LaYSc<sub>2</sub>O<sub>6</sub> [Cm] (+1.5% uniaxial strain along [100]) was studied in DFT (LDA), where its hole eff. mass (directional harmonic avg.) equals 1.678 m0, its E<sub>strain</sub> equals 1.317 meV atom⁻¹ and its applied uniaxial stress (σ > 0 for tension) equals 2.174 GPa.
Cs2Ba3Sr3 [R3m] was studied in DFT-PBE, where its mean atomic volume equals 67.0 Å3/atom.
Within HSE06@PBE, Li<sub>6</sub>BiAsO<sub>8</sub> [P2] is found to have a theoretical minimum direct band gap of 3.637 eV.
Within MACE-MPA-0 (machine-learned potential), NaLuBiI [P4/mmm] is found to have a single-crystal elastic constant C44 of 13.07 GPa, a Poisson's ratio (Hill) of 0.273, a polycrystalline longitudinal elastic wave velocity v<sub>l</sub> of 2.925 km s⁻¹, a transverse sound velocity v<sub>t</sub> of the polycrystalline aggregate of 1.636 km s⁻¹ and a Debye temperature from elastic constants of 171.5 K.
WMo<sub>2</sub>S<sub>6</sub> [P3m1] was studied in rev-vdW-DF2, where its formation energy per atom equals -1.02 eV atom⁻¹.
Within DFT-PBE, rhombohedral Al<sub>4</sub>C<sub>3</sub> (+1.2% biaxial strain in the (11-20) plane) is found to have a hole eff. mass (directional harmonic avg.) of 0.687 m0, an E<sub>strain</sub> of 3.540 meV atom⁻¹ and a mean in-plane normal stress in the tension-positive convention of 4.032 GPa.
LiAuO [C2/c] (at 2.5 GPa) was studied in optB88-vdW, where its theoretical minimum direct band gap equals 1.023 eV.
Ni3Cu3Sn2 [R3m] was studied in r2SCAN+rVV10 (remark: doubtful: it includes the strain energy of another functional's geometry), where its formation energy per atom equals -0.03 eV atom⁻¹.
AlInGa4As6 [Cm] (+3.6% biaxial strain in the (001) plane, other dimensions held) was studied in DFT-r2SCAN, where its theoretical minimum direct band gap equals 0.414 eV.
Within PET-MAD-S 1.6 (machine-learned potential), B1 RbCl (+1.5% biaxial strain in the (001) plane) is found to have an E<sub>strain</sub> of 2.126 meV atom⁻¹ and a mean in-plane normal stress in the tension-positive convention of 0.593 GPa.
Within PBEsol+D3, Cd2SSe [P4/mmm] (+0.8% uniaxial strain along [001]) is found to have an E<sub>strain</sub> of 0.645 meV atom⁻¹ and an applied uniaxial stress (σ > 0 for tension) of 1.114 GPa.
Within LAK, CdHgSSe [R3m] (+0.8% uniaxial strain along [0001]) is found to have a mean atomic volume of 29.1 Å3/atom.
Within DFT-PBEsol, WRuGeSi<sub>3</sub> [P4mm] is found to have a theoretical band gap of 0.00 eV.
Within DFT (LDA), Bi<sub>2</sub>InN<sub>3</sub> [P-3m1] is found to have a mass density of 10.69 g/cc, an average nearest-neighbor distance ⟨d<sub>NN</sub>⟩ of 2.441 Å, a cell parameter a of 3.470 Å, a unit-cell parameter c of 17.12 Å and a mean bond length between the Bi site and its 6 nearest neighbours of 2.509 Å.
GaB<sub>7</sub>N<sub>8</sub> [Imm2] was studied in rev-vdW-DF2, where its conduction-band effective mass equals 0.59 m0.
Within r2SCAN+rVV10, 2H-MoTe2 [P63/mmc] (+3.6% uniaxial strain along [1-100]) (remark: doubtful) is found to have a conduction-band effective mass of 0.58 m0.